{"formula": "monoclinic Pt2Ni3Al5(110) slab", "sg": "P2/m", "case": "slab thickness = 5.4 Å", "xc": "r2SCAN", "work function φ [eV]": 4.41}
{"formula": "tetragonal CaLaSe2(001) slab", "sg": "I41/amd", "case": "slab thickness = 8.9 Å", "xc": "HISS", "remark": "doubtful", "work function φ [eV]": 2.10}
{"formula": "tetragonal PtAl4Ge(101) slab", "sg": "P4/mmm", "case": "slab thickness = 6.9 Å", "xc": "PBEsol", "work function φ [eV]": 3.93}
{"formula": "LaZn2In", "case": "(001) surface slab, with a thickness of about 8 Å, orientation given in the ordered crystal's own axes", "xc": "LDA", "work function φ [eV]": 3.79}